DFT results

Q: What does DD-PBE0 give for a Ni-for-Sb substitution (next to 3 Se and 3 Te) in rhombohedral Sb2Se2Te in #160 (1 in 14)?
A: The calculated maximum bandgap in the neighbourhood of the Fermi energy is 0.332 eV and the maximum site-projected spin moment is 1.120 μ_B.

Q: What does r2SCAN+D4 give for K2Hg2AsSb in P3m1?
A: The formation energy from the elements is -0.42 eV atom⁻¹.

Task: estimate the BLYP result for the (11-20) surface plane of rhombohedral KRhF6 in #166 (3.8 Å film).
Answer: net spin moment 0.25 μB per atom

Task: estimate the PBEsol+DMFT result for a Co-for-Al substitution in tetragonal RuAl2 in #139 (1 in 32).
Answer: maximum long-time d-shell magnetic moment in the paramagnetic phase 0.971 μ_B and maximum equal-time d-shell moment 1.580 μ_B

Q: What does HSEsol give for monoclinic InSbS in #12?
A: The average electron effective mass is 0.19 m_0.

Task: estimate the DFT-PBEsol result for a Ge-for-Sn substitution in ζ-Cu10Sn3 in #176 (1 in 6).
Answer: N(E) within ~0.4 eV of EF 0.235 states/eV per atom

Q: What does hybrid DFT (HSE06) give for the (110) surface plane of tetragonal RuIr3 in #123 (9.5 Å film) (remark: doubtful)?
A: The N(E) within ~0.2 eV of EF is 0.786 states/eV per atom.

Task: estimate the HISS+SOC result for the (110) surface plane of cubic MgYNiCu in #216 (4.6 Å film).
Answer: calculated energy band gap 0.00 eV

Q: What does DFT-PBEsol give for tetragonal Y4AgIn in #123?
A: The average volume per atom is 26.9 Å³/atom.

Task: estimate the GW (G0W0@HSE06) result for tetragonal AgCuAl2Te4 in #121.
Answer: calculated energy band gap 1.64 eV

Task: estimate the PBEsol+DMFT result for monoclinic MnCoSi2 in #12.
Answer: maximum long-time d-shell magnetic moment in the paramagnetic phase 0.075 μ_B, maximum equal-time d-shell moment 1.713 μ_B and effective mass enhancement 1.208

Task: estimate the DFT-PBEsol result for a neutral Mg vacancy defect (site 1 of 3) in tetragonal Mg9In4 in #87 (39-atom cell).
Answer: N(E) within ~0.4 eV of EF 0.402 states/eV per atom

Task: estimate the hybrid DFT (HSE06) result for the (10-11) surface plane of rhombohedral La4Zn2In in #166 (8.9 Å film).
Answer: work function φ 2.82 eV

Task: estimate the DFT-PBEsol result for trigonal Pd2SnSe3 in #164.
Answer: C33 83.24 GPa, C44 38.43 GPa, isotropic Poisson ratio (VRH) 0.339, longitudinal wave velocity of the polycrystalline aggregate 3.584 km s⁻¹, transverse acoustic velocity vT in polycrystalline form 1.769 km s⁻¹ and Debye temperature ΘD from the average sound velocity 216.5 K

Q: What does rSCAN give for monoclinic Si5C3Sn2 in #8 (remark: doubtful: it includes the strain energy of another functional's geometry)?
A: The formation energy from the elements is 0.32 eV atom⁻¹.

Q: What does DFT (r2SCAN) give for a neutral Cu-on-Sc antisite defect in tetragonal ScCu4P2 in #136 (28-atom cell)?
A: The N(E) within ~0.4 eV of EF is 0.246 states/eV per atom.

Q: What does rev-vdW-DF2 give for a Zr-for-Sc substitution in orthorhombic Sc2Si3 in #43 (1 in 12)?
A: The N(E) within ~0.4 eV of EF is 0.379 states/eV per atom.

Q: What does PET-OMat-S (machine-learned potential) give for Fe substituting for Mo in MgMoIr2 in P4/mmm (1 in 8)?
A: The substitution energy E_sub is 0.80 eV.

Q: What does r2SCAN+D3(BJ) give for Ru substituting for Si in CdI2-type SiS2 in P-3m1 (1 in 9)?
A: The net spin magnetisation per cell is 2 μ_B and the maximum site-projected spin moment is 1.160 μ_B.

Q: What does DFT-PBEsol give for MnCoPd2Ni8 in I4mm?
A: The net spin moment is 0.88 μB per atom.

Experiment gives OsSi2 (Cmce) a band gap of 1.4 eV (orthorhombic).
Task: estimate the r2SCAN+rVV10 result for orthorhombic osmium disilicide in #64.
Answer: calculated energy band gap 1.12 eV

Task: estimate the DFT (r2SCAN) result for the (101) surface plane of tetragonal rubidium hexaiodopalladate in #87 (19.0 Å film).
Answer: ionization energy 5.77 eV

Q: What does HSE06+D3 give for SnSiAs2S2 in P1?
A: The calculated energy band gap is 1.73 eV.

Task: estimate the DFT (LDA) result for hexagonal BaSrO2 in #187 (remark: doubtful: it includes the strain energy of another functional's geometry).
Answer: formation energy from the elements -2.85 eV atom⁻¹

Q: What does r2SCAN+rVV10 give for an Ag-for-Zr substitution in 1T-zirconium ditelluride in #164 (1 in 9)?
A: The N(E) within ~0.4 eV of EF is 0.363 states/eV per atom.

Q: What does DFT-PBEsol give for a Cd-for-In substitution (site 2 of 2) in rhombohedral KYIn2Cl6 in #146 (1 in 6)?
A: The net spin magnetisation per cell is 1 μ_B and the maximum site-projected spin moment is 0.423 μ_B.

Q: What does PET-MAD-S 1.6 (machine-learned potential) give for monoclinic ZnCd5Se3TeS2 in #6?
A: The Hill shear modulus is 17.23 GPa, the Hill-averaged Young's modulus is 46.41 GPa, the maximum phonon frequency at Γ (simulation cell) is 282.5 cm⁻¹, the excess enthalpy over a mechanical mixture of Pm ZnCd5Se3Te3 and Pm ZnCd5Se3S3 is 11.87 meV/atom, the isotropic Poisson ratio (VRH) is 0.347 and the longitudinal wave velocity of the polycrystalline aggregate is 3.715 km s⁻¹.

Q: What does DFT (LDA) give for the (111) surface of Cu3Zn in Pm-3m (4.2 Å film) (remark: doubtful: it includes the strain energy of another functional's geometry)?
A: The surface energy σ is 1.59 J/m².

Task: estimate the DFT-PBEsol result for a neutral C interstitial defect in tetragonal MoCo2Al in #123 (32-atom cell).
Answer: N(E) within ~0.4 eV of EF 0.673 states/eV per atom

Q: What does MS1 give for a Zn-for-Cu substitution in tetragonal KCuH2 in #122 (1 in 8)?
A: The calculated maximum bandgap in the neighbourhood of the Fermi energy is 2.030 eV and the calculated ε(lowest unoccupied) − ε(highest occupied) is 0.000 eV.

Task: estimate the DFT (LDA) result for a Ca-for-Pt substitution (site 1 of 3) in tetragonal platinum monosulfide in #84 (1 in 16) (remark: doubtful: it includes the strain energy of another functional's geometry).
Answer: substitution energy E_sub -1.85 eV

Task: estimate the hybrid DFT (HSE06) result for monoclinic Zn4SnSi3P8 in #5.
Answer: calculated energy band gap 2.02 eV